Calculated properties

Formula & Symmetry & Case & observed & Functional & Remark & Result \\
\hline
monoclinic ZrO2(-111) hydroxylated to 4.5 bridged OH groups/nm² & - & surface Zr atom (bonded to 6 O, and to O of the adsorbate; 1.7 Å below the adsorbate-free surface's top heavy atom) beside intact adsorbed BuOH, at a coverage of 0.75/nm² & - & r2SCAN on r2SCAN+rVV10 geometries & a bond of the surface opens & ground-state Bader charge of Zr 2.65 e; Bader charge of Zr with the core hole (hole charge included) 2.70 e \\
amorphous oxide of Ga and Zn in the atomic ratio 1:2 & - & O atom (of a hydroxyl; neighbours Ga at 1.94 Å (which has 3 O), Zn at 2.10 Å (4 O), Zn at 2.12 Å (4 O); H at 0.981 Å; 0.98 Å from the defect) at interstitial H (charge -1; as a hydroxyl; nearest metals Zn at 2.4 Å, Zn at 2.5 Å, Ga at 2.6 Å, Zn at 2.7 Å and Ga at 3.2 Å) & - & DFT-r2SCAN & not checked against measurements; a learned potential made the glass; the structure isn't a minimum in HSE06; metals trap two of the electrons, and in HSE06 such forms are almost never as stable as charge +1; includes a lasting rearrangement of the glass; without the cell's charged background, about 0.2 eV higher per unit of positive charge; with the core hole its sign may differ & O 1s XPS binding energy shift (initial-state approximation) referenced to the mean of all O sites in the defect-free film 0.85 eV; O 1s binding energy shift in the initial-state approximation, relative to the same atom without the defect 1.78 eV \\
gaseous Zn(NMe2) & - & name: (dimethylamido)zinc & - & binary-encounter-Bethe (BEB) theory on G0W0 levels//ωB97X-D3(BJ) & this method missed its lab check & peak electron-impact total ionization cross section (TICS) 12.0 Å² \\
H-covered diamond(110) & - & reaction SiH3(g) + H* → SiH4(g) (abstraction by a radical) at a surface C atom, 1.07 nm² cell & - & RPBE//r2SCAN+rVV10 & not checked against measurements & E_ads before reaction (negative = bound) 0.11 eV; energy change on going from the separated reactants to the separated products 0.12 eV; reaction energy ΔE, separated reactants → adsorbed products (before desorption) 0.25 eV; energy cost of desorbing the gaseous product from the surface -0.13 eV \\
Ta(110) bearing 0.8 terrace Cl per nm² & - & etch step *TaCl + *Cl → TaCl2(g) (the Ta is an adatom, and takes Cl from the terrace), 1.23 nm² slab cell & - & transition-state theory on RPBE//r2SCAN+rVV10 & not checked against measurements; a higher saddle may lie on the way; its electronic state is in doubt; the products lie above the transition state & base-10 logarithm of the rate constant over the barrier, in s⁻¹, at 25 °C 8.0; base-10 logarithm of the rate constant over the barrier, in s⁻¹, at 250 °C 10.0; base-10 logarithm of the rate constant over the barrier, in s⁻¹, at 600 °C 11.0 \\
zincblende zinc sulfide & - & substitutional copper impurity at the zinc site, total magnetic moment 1 μB for q = 0 and 0 μB for q = -1 & ZnS (zinc blende, F-43m): defect level above the valence band = 1.2 eV (for Cu, acceptor) & DFT-HSE06 & - & E(0/-) - E_VBM 1.05 eV; E_CBM - E(0/-) 2.33 eV \\
amorphous In-Zn oxide (In:Zn = 1:2) & - & In atom (with a share of the trapped electrons; neighbours O at 2.17, 2.20, 2.26 and 2.29 Å; nearest metal Zn at 2.76 Å; 2.33 Å from the defect) at an O vacancy holding one H (charge -1; as H on metal; the missing O was bonded to 2 In and 2 Zn; nearest metals Zn at 1.9 Å, In at 2.1 Å, In at 2.3 Å, Zn at 2.7 Å and Zn at 3.2 Å) & - & LAK ΔSCF on r2SCAN geometries & not checked against measurements; a learned potential made the glass; it may ionize in a larger cell; metals trap two of the electrons, and in HSE06 such forms are almost never as stable as charge +1; without the cell's charged background, about 0.2 eV higher per unit of positive charge & In 3d XPS binding energy shift vs. the mean over In atoms in the defect-free film -0.61 eV \\
gas-phase ligand-exchange reaction BBr3 + TiCl4 → BBr2Cl + TiBrCl3 & - & - & - & PW6B95-D3(BJ)//ωB97X-D3(BJ) & not checked against measurements & enthalpy of the singlet transition state for step 1 of 2 relative to the separated reactants at 298 K 29.5 kJ mol⁻¹ \\
protonolysis reaction WOClI3(g) + HI(g) → WOI4(g) + HCl(g) & - & - & - & CCSD(T)//ωB97X-D3(BJ) & the same calculation in ωB97M-V missed its lab check on transition metals' reaction enthalpies & enthalpy of reaction at 298 K -0.4 kJ mol⁻¹ \\
one Pb atom on a free-standing trigonal-prismatic (1H) MoSe2 monolayer with two adjacent Se top-bottom pairs missing & - & - & - & rev-vdW-DF2 on r2SCAN+rVV10 geometries & the same calculation in r2SCAN+rVV10 missed its lab check & E_bind at the most favourable binding site, free-atom reference, positive when bound 3.68 eV; energy at the top of the pass-through barrier, relative to the atom far from the sheet -1.75 eV; relative energy of the deepest site (zero: adatom on pristine sheet) -2.61 eV; energy at the through-sheet saddle point with respect to an adatom on the defect-free sheet -0.67 eV \\
zincblende gallium arsenide & #216 & substitutional copper impurity at the gallium site next to a substitutional silicon impurity at the arsenic site, most stable configuration of each charge state & - & DFT-HSE06 & the pair may not be bound & (-1/-2) charge transition level above the VBM at -1.5% hydrostatic volume change 0.751 eV; (-1/-2) charge transition level above the VBM at +1.5% hydrostatic volume change 0.720 eV; (-1/-2) transition level above the valence band maximum under -2% biaxial (001) in-plane strain, for the lowest-energy orientation 0.722 eV; (-1/-2) transition level above the valence band maximum under +2% biaxial (001) in-plane strain, for the lowest-energy orientation 0.608 eV; defect level E(-1/-2) − Ev in the most stable orientation, uniaxially stressed along [110] to -1% strain 0.714 eV; defect level E(-1/-2) − Ev in the most stable orientation, uniaxially stressed along [110] to +1% strain 0.716 eV \\
niobium trialuminide & #139 & boron trapped by the aluminum vacancy, lowest of the inequivalent Al sites, B coordinated by 4 Nb and 8 Al, vacancy formation included, B referenced to α-rhombohedral B, removed Al referenced to the pure element & - & DFT-r2SCAN & not checked against measurements & solution energy without ZPE correction 1.95 eV \\
niobium disilicide & #180 & C40 structure, (0001)[-12-10] shear, all other stress components relaxed & - & RPBE & the same calculation in r2SCAN missed its lab check & τ_ideal (true shear stress, first peak) 20.6 GPa \\
TaC & Fm-3m & interstitial Fe & - & optB86b-vdW on r2SCAN geometries & not checked against measurements & heat of solution of Fe from bulk iron 5.12 eV \\
gaseous Sc(GeH2Br)Br2 & - & - & - & ωB97X-D3(BJ) & - & total dipole moment 2.49 D \\
diffusion of the interstitial C along the coincidence interface of Si-terminated CoSi2(111) with N-terminated WC-type TaN(0001) & - & lattices matched 7:12 by surface cells, in-plane rotation 10.9°, TaN lattice strained to fit by -2.2% and -2.2% & - & DFT-PBEsol & the same calculation in r2SCAN missed its lab check; an idealized interface; the defect's lowest form includes an antisite, and might come apart; some host atoms leave their sites in the lowest form; a lower structure may exist; the clean interface may be only metastable & energy change on moving the defect from bulk CoSi2 to the boundary (negative if energetically favourable) -2.25 eV \\